Calculated properties

With r2SCAN+rVV10, we obtain for the reaction O-H* + VOCl3 → O-VOCl2* + HCl (first ligand exchange) on α-cristobalite SiO2(101) with 4.9 single Si-OH groups per nm² (slab model with a 1.63 nm² lateral cell) a ZPE(TS) − ZPE(adsorbed state) of -0.05 eV, a zero-point energy correction to the transition-state energy relative to the separated reactants of -0.03 eV, a zero-point vibrational contribution to ΔE_ads in the pre-reaction state of 0.03 eV and a ΔZPE of reaction (separated reactants → separated products) of -0.13 eV.
With r2SCAN+rVV10, we obtain for the etch step (*Si)2(*SiH)Si(OH) + HF(g) → (*Si)2SiF(OH) + *SiH2 (HF breaking the Si-Si dimer bond) on Si(100) 2×1 with both atoms of every dimer bearing one H (periodic surface cell, 1.18 nm² in area) a ΔE_ZPE for the barrier measured from the adsorbed state of -0.14 eV, a zero-point energy correction to the transition-state energy, relative to the separated reactants of -0.05 eV, a change in zero-point energy on adsorption, before reaction of 0.08 eV and a ΔZPE of reaction (separated reactants → product) of 0.04 eV.